Computed values

CoFe (R-3m) by DFT-PBEsol -> ρ 8.771 g/cm³, mean nearest-neighbour distance 2.478 Å, a-axis lattice constant 2.495 Å, unit-cell edge length c 12.10 Å, minimum distance from Co to any other atom 2.478 Å; vs experiment: CoFe (phase not stated): density = 8.3 g/cm³ (Permendur, nominal 50% Co)